First-principles data

With LAK ΔSCF on r²SCAN geometries, we obtain for a Ga atom (neighbours O at 1.82, 1.84, 1.85 and 1.86 Å; nearest metal Zn at 2.75 Å) in amorphous In-Ga-Zn oxide (In:Ga:Zn = 2:2:1) (defect-free, quenched sample 6) (remark: not checked against measurements; a learned potential made the glass) a ΔE_B(Ga 2p) with respect to the pristine-film Ga average of 0.26 eV.
With r2SCAN, we obtain for the (20-21)[1-210] symmetric tilt grain boundary in hcp Ru a shortest Ru-Ru contact of 2.35 Å.
Calculations on the band of the O-H stretch of weakly hydrogen-bonded OH bonded to Si (the higher in wavenumber of 2 such; one mode per cell) at the reacting site before the step O-H* + O-MoCl4* → (O)2MoCl3* + HCl (earlier: MoCl5 binds at O-H and loses Cl as HCl) on amorphous SiO2 with 4.1 OH/nm² (computational cell 1.5 nm² in area) with r²SCAN+rVV10 (remark: one small patch, and a learned potential made the glass) yield an average interatomic distance in the bonds that stretch of 0.964 Å, an axial component of the bond's Cartesian interatomic force constant of 47.9 eV/Å² and a d(H···Cl) of 2.46 Å.
Calculations on a free-standing (110) film of 8 cation layers cut from tetragonal (P42/nmc) ZrO2 (indexed on a 3.6 × 3.6 × 5.2 Å cell, with 2 × (O replaced by 2 F) on each face per 26 Å² cell) with one-shot HSE06 on r²SCAN+rVV10 orbitals and geometries (remark: not checked against measurements; it may have no barrier to the lower form; only metastable) yield a surface energy γ (mean of both faces, relative to the crystal and free HF and H2O at 0 K) of -1.37 J/m^2, a formation energy relative to bulk monoclinic P21/c and gas-phase HF and H2O at 0 K of -187.1 meV per cation, an E(products) − E(reactants) per O replaced by 2 F when the clean slab reacts with HF and liberates H2O of -2.531 eV and a shift in bulk-based ionization potential from the bare-slab value (averaged over both surfaces) of 0.08 eV.
With HSE06, we obtain for an O vacancy with added 2 H near the interface of amorphous HfO2 on amorphous InGa3Zn2O8 (0.1 Å into the amorphous HfO2 from interface 2) (remark: one site in one model; shallow levels aren't counted; the passivant doesn't stay bonded at the defect; includes a wider rearrangement of the stack) a charge state stable throughout the band gap of amorphous InGa3Zn2O8 of 4 e.
With transition-state theory on r²SCAN+rVV10, we obtain for MoOCl4 adsorbed on a full inhibitor layer of butylphosphonic acid (bound by BuPO3H2 → PC4H10O3* + ½ H2; 5.6 per nm²) on clean TiN(100) (lateral cell area 1.78 nm², under 10 Pa of gas) (remark: not checked against measurements; each molecule is taken to wait as the bound ion; the adsorbed precursor is ionized, so this holds only at about one per cell; with estimated vibrations) a log10(θ) at adsorption-desorption equilibrium for the intact molecule, 400 °C, reactions ignored of -2.4.
With ωB97M-V//ωB97X-D3(BJ), we obtain for the gas-phase dissociative electron attachment e⁻ + GaMe2(NSi2H6) → GaMe(NSi2H6) + CH3⁻ (remark: not checked against measurements) a thermochemical threshold at 0 K of 3.22 eV.
Calculations on interstitial Mg in zinc-blende BP [F-43m] with r²SCAN with HSE06 band edges (remark: a lower state may be missing; a further charge may be stable) yield a highest stable charge state of 2 e and a lowest thermodynamically stable charge state of 0.00 e.
With ωB97X-D3(BJ), we obtain for gaseous SiCl4(PMe3)⁺ (doublet, in loosely held pieces, cation of: tetrachloro(trimethylphosphine)silicon) a charge on the Si atom from Hirshfeld population analysis (HPA) of 0.35 e, a minimum Hirshfeld charge on a single Cl atom of -0.05 e, a highest net charge on an individual chlorine atom from Hirshfeld population analysis of -0.02 e, a Hirshfeld spin density on Si of 0.02, a minimum Hirshfeld spin population on any Cl atom of 0.00 and a most positive spin population of an individual chlorine atom from Hirshfeld analysis of 0.03.
Calculations on Ir_Pd in a penta-PdS2 single layer without substrate with HSE06 (remark: such sites, shapes and spins missed their lab check) yield a M_tot (spin only, q = -1) of 0.0 μ_B, a shortest Ir–S interatomic distance at charge -1 of 2.26 Å and an Ir Bader charge, charge state -1 of 0.24 e.
With HSE06 on r²SCAN geometries, we obtain for a Ga atom (bonded to 5 O; 3.99 Å from the defect) at an O vacancy holding two H (charge 0; as two H on metals; the missing O was bonded to 1 Ga and 3 Zn; nearest metals Zn at 1.7 Å, Zn at 1.9 Å, Zn at 2.5 Å, Ga at 3.1 Å and In at 3.4 Å) in non-crystalline InGaZnO4 (remark: such values missed their lab check; a learned potential made the glass) a ⁷¹Ga quadrupolar coupling constant C_Q of 11.7 MHz.
With PBEsol ΔSCF on r²SCAN+rVV10 geometries, we obtain for a Cl atom (bonded to Al; accepting an H bond from N) of intact adsorbed AlMe2Cl on AlN(0001) with three NH2 and one NH3 per four outermost Al atoms, one on each (adsorption density 1.00 nm⁻²) (remark: not checked against measurements; the slab has an unscreened polarization field) a core-level Cl 2p3/2 binding-energy shift (relative to Cl bonded to Al in gaseous AlMe2Cl) of -2.87 eV.
Calculations on the aqueous cleavage of the Ga-Sb bond of Ga(OH)2(H2O)-SbH2 (a cluster model of GaSb) by H3PO4 (3 further explicit waters, etchant at 1 mol/L, a path on which the metal first binds the new group) with PBE0-D3(BJ)/SMD//B3LYP-D4 (remark: this method missed its lab check; includes the metal's uptake of water; the metal may hold too few waters) yield a relative Gibbs energy of the pre-reactive complex (25 °C, separated reactants as zero) of -32.5 kJ mol⁻¹, a ΔG_TS1 relative to the sum of the isolated reactants (Ga–O bond making, T = 25 °C) of 5.1 kJ mol⁻¹, a Gibbs free energy of the first intermediate (bond intact, new non-water ligand on the metal) relative to the separated reactants at 25 °C of -37.6 kJ mol⁻¹, a ΔG‡ of TS2 (2 H transfers) measured from the separated reactants at 25 °C of 45.2 kJ mol⁻¹, a relative Gibbs energy ΔG of INT2 (bond uncleaved, incoming non-water group bound to the metal, 25 °C, separated reactants as zero) of 19.0 kJ mol⁻¹ and a free energy at 25 °C of the third activated complex (cleavage of the Ga-Sb bond) with the separated reactants taken as zero of 40.0 kJ mol⁻¹.
Calculations on an O atom (bonded to 3 In; 2.28 Å from the defect) at an O vacancy holding two H (charge +2; as one H on metal and a hydroxyl; the missing O was bonded to 4 In; nearest metals In at 1.9 Å, In at 2.2 Å, In at 2.3 Å, In at 2.5 Å and In at 3.7 Å) in amorphous In2O3 with HSE06 on r²SCAN geometries (remark: such values missed their lab check; a learned potential made the glass) yield a ¹⁷O quadrupolar coupling constant C_Q of 3.48 MHz.
With harmonic transition-state theory on r²SCAN+rVV10//rev-vdW-DF2, we obtain for the reaction CH3CCHC(CH3)O* → CH3CCHCCH3* + O* on Al-terminated θ-CuAl2(001) (remark: the same calculation in rev-vdW-DF2 missed its lab check on barriers) a base-10 logarithm of the forward reaction rate constant in s⁻¹ at 200 °C of 9.7, a base-10 logarithm of the forward reaction rate constant in s⁻¹ at 300 °C of 10.3, a base-10 logarithm of the forward reaction rate constant in s⁻¹ at 400 °C of 10.8 and a lg(k_rev/s⁻¹) at 300 °C, site-normalised, unit coverages of -1.5.
Calculations on an O atom (in C5H7O2; bonded to C, and to Hf of the surface; accepting an H bond from O) of reacted acetylacetone (enol) (split into C5H7O2 (on Hf) and H (on O)) on clean monoclinic HfO2(001) surface (adsorption density 0.95 nm⁻²) with HSE06 ΔSCF on r²SCAN+rVV10 geometries (remark: its lab check passed, but had no case like this; the surface is metastable, as it has a lower form; other products may be lower) yield an O 1s BE (vs. E_vac of the adsorbate-free surface, one-point calibration to experiment) of 538.03 eV and an O 1s core-level shift with respect to the substrate line of 1.98 eV.
Calculations on the point defect Sb_Ga in monoclinic Ga2O3 (BTE-RTA at 300 K, defect density 1e20 cm⁻³, oct. Ga site, defect charge +2, no ph-e scattering) with r²SCAN + T-matrix and Boltzmann transport (remark: this method missed its lab check on dopants that give free carriers; the defect's scattering is probably a little low) yield a phonon frequency f_50 at 50% of the accumulated κ_ph of 2.2 THz and a phonon MFP at 50% thermal conductivity accumulation of 83 nm.
With HSE06 on r²SCAN geometries, we obtain for an O atom (bonded to 3 Ga; 3.11 Å from the defect) at an O vacancy (charge 0; the missing O was bonded to 3 Ga; nearest metals Ga at 1.5 Å, Ga at 1.6 Å, Ga at 2.2 Å, Ga at 3.5 Å and Ga at 3.9 Å) in amorphous In-Ga oxide (In:Ga = 1:5) (remark: such values missed their lab check; a learned potential made the glass) a ¹⁷O quadrupolar coupling constant C_Q of -5.14 MHz.
Calculations on an O atom (neighbours In at 2.16 Å (which has 5 O), In at 2.17 Å (4 O), In at 2.31 Å (6 O), In at 2.48 Å (6 O); 2.54 Å from the defect) at an O vacancy (charge +1; the missing O was bonded to 3 In; nearest metals In at 2.0 Å, In at 2.0 Å, In at 2.4 Å, Ga at 3.2 Å and In at 3.5 Å) in amorphous InGaO_x (In/Ga = 1/1) with LAK on r²SCAN geometries (remark: not checked against measurements; a learned potential made the glass; this form is never the stable one in HSE06) yield an oxygen-17 isotropic hyperfine coupling (HFC) of -71.4 MHz, a principal ¹⁷O hyperfine coupling constant of smallest magnitude of -62.0 MHz, a ¹⁷O hyperfine coupling A_yy (intermediate-magnitude principal value) of -62.2 MHz and a largest-magnitude principal value of the ¹⁷O hyperfine tensor of -89.9 MHz.
Calculations on an In atom (neighbours O at 2.05, 2.09, 2.14 and 2.21 Å; nearest metal In at 3.06 Å; 2.27 Å from the defect) at an O vacancy (charge +1; the missing O was bonded to 2 In and 2 Zn; nearest metals Zn at 2.0 Å, In at 2.1 Å, In at 2.3 Å, Zn at 2.5 Å and In at 3.2 Å) in amorphous phase of In-Ga-Zn-O with 1:1:2 cation stoichiometry with HSE06 on r²SCAN geometries (remark: a learned potential made the glass; this form is never the stable one in HSE06) yield a local s spin magnetization inside the PAW sphere of 0.027 electrons, a p-orbital spin population in the atom's PAW sphere of 0.011 electrons and a d component of the site-projected spin magnetisation (PAW sphere) of 0.005 electrons.
With PBEsol on HSE06 geometries, we obtain for the point defect O_i in GaN (charge -1, spin 1/2, about Cs symmetry, nucleus: Ga with 4 N at 1.94 to 2.01 Å and 1 O at 2.11 Å, 1.94 Å from the atom with the most spin, mean of 2 alike) (remark: this charge is never the stable one) a nuclear quadrupole coupling constant (NQCC) of gallium-69 of -20.8 MHz and a net spin within the atom's Voronoi cell of -0.003 electrons.
With B2GP-PLYP-D3(BJ)//ωB97X-D3(BJ), we obtain for the gas-phase reaction e + CH2(SiCl3)2 → SiCl3CH2SiCl2 + Cl⁺ + 2e (parent molecule: bis(trichlorosilyl)methane) (remark: not checked against measurements) a thermochemical threshold at 0 K of 17.58 eV.
With rev-vdW-DF2, we obtain for the band of the antisymmetric N-H stretch of weakly hydrogen-bonded NH2 bonded to Si (2 modes per cell) at the reacting site after the step N-H* + Hf(MeCp)2Me(OMe) → N-Hf(MeCp)2(OMe)* + CH4 on (0001) face of beta-Si3N4 carrying 6.0 NH2 sites and 6.0 NH sites per nm² (computational cell 1.5 nm² in area) (remark: not checked against measurements; the product may have lower forms) an infrared intensity I_⊥ (per cell, field perpendicular to the surface plane) of 28 km/mol.
With HSE06, we obtain for a Hf atom (bonded to 7 O at 2.04 to 2.28 Å; 6.4 Å into the orthorhombic HfO2 from the interface) in a stack of orthorhombic HfO2(100)/amorphous Al2O3 stack (remark: one small model of the interface) an IAO-derived net atomic charge q(Hf) in the ground state of 1.56 e.